Si dangling bond (back-bonded to two Ge and one Si) near the HfO2/SiO2/Si0.75Ge0.25(001) interface with Si0.75Ge0.25 strained to Si, 0.6 Å into the Si0.75Ge0.25 from interface 4, the lower (001) face of Si0.75Ge0.25 against SiO2, total charge 0, reaction: Si-H → bare Si + H on a nearby anion by HSE06 + transition-state theory with a kT/h prefactor (remark: one path at one site in one model; the products have a lower arrangement; this method missed its lab check) → log10 of the backward rate constant in s⁻¹, including ZPE correction, at 125 °C 8.3, log10 of the backward rate constant in s⁻¹, including ZPE correction, at 400 °C 10.4
SiO2 on Si0.75Ge0.25(001) strained to Si, Si dangling bond (backed by two Si and one Ge, a centre of the Pb family) near the interface, 0.9 Å into the Si0.75Ge0.25 from interface 1, total charge 0, reaction: Si-H → bare Si + H in a nearby bond by r2SCAN + transition-state theory with a kT/h prefactor (remark: one path at one site in one model; more than one step, with one saddle converged; the products have a lower arrangement; the same calculation in HSE06 missed its lab check) → log10 of the backward rate constant in s⁻¹, including ZPE correction, at 125 °C 6.8, log10 of the backward rate constant in s⁻¹, including ZPE correction, at 400 °C 9.5
O₂Si≡Si• centre near the SiO2/Si(001) interface, model 2, 0.9 Å into the amorphous SiO2 from interface 1, total charge 0, reaction: Si• + H2O → Si-OH + H by HISS + transition-state theory with a kT/h prefactor (remark: one path at one site in one model; the bonds that change differ from those named; not checked against measurements) → log10 of the backward rate constant in s⁻¹, including ZPE correction, at 125 °C 1.9, log10 of the backward rate constant in s⁻¹, including ZPE correction, at 400 °C 6.7
near-interfacial V_O in an amorphous HfO2/In3GaZn2O8 bilayer, both layers amorphous, 0.5 Å into the amorphous In3GaZn2O8 from interface 1, total charge +1, reaction: H in the O vacancy → the vacancy + H on a nearby anion by HSE06 + transition-state theory with a kT/h prefactor (remark: one path at one site in one model; the products have a lower arrangement; not checked against measurements) → log10 of the backward rate constant in s⁻¹, including ZPE correction, at 125 °C -1.7, log10 of the backward rate constant in s⁻¹, including ZPE correction, at 400 °C 4.5